{"compound": "Cu9Mn2Sb", "space_group": "P4/mmm", "method": "SevenNet-0 (machine-learned potential)", "G_VRH [GPa]": 26.57, "Young's modulus (Voigt–Reuss–Hill average) [GPa]": 73.16, "elastic constant C11 [GPa]": 122.4, "elastic constant C12 [GPa]": 82.52, "elastic constant C13 [GPa]": 90.12, "elastic constant C33 [GPa]": 122.2}
{"compound": "Ag2GaLa4Ni", "space_group": "R-3m", "method": "SevenNet-l3i5 (machine-learned potential)", "G_VRH [GPa]": 7.43, "Young's modulus (Voigt–Reuss–Hill average) [GPa]": 21.25, "elastic constant C11 [GPa]": 57.01, "elastic constant C12 [GPa]": 49.01, "elastic constant C13 [GPa]": 43.00, "elastic constant C33 [GPa]": 65.67}
{"compound": "rock-salt HfN", "method": "CHGNet 0.3.0 (machine-learned potential)", "G_VRH [GPa]": 45.01, "Young's modulus (Voigt–Reuss–Hill average) [GPa]": 127.3, "elastic constant C11 [GPa]": 324.8, "elastic constant C12 [GPa]": 210.0, "elastic constant C44 [GPa]": 38.22, "isotropic Poisson ratio (VRH)": 0.414, "measured": "shear modulus = 141 GPa (isotropic average), Young's modulus = 530 GPa (fcc), C11 = 679 GPa (rock salt), C12 = 119 GPa (rock salt), C44 = 150 GPa (rock salt), Poisson's ratio = 0.25 (cubic)"}
{"compound": "Sc2FeIn", "space_group": "P4/mmm", "method": "PET-OMat-S (machine-learned potential)", "G_VRH [GPa]": 43.64, "Young's modulus (Voigt–Reuss–Hill average) [GPa]": 111.3, "elastic constant C11 [GPa]": 153.9, "elastic constant C12 [GPa]": 41.10, "elastic constant C13 [GPa]": 60.78, "elastic constant C33 [GPa]": 110.9}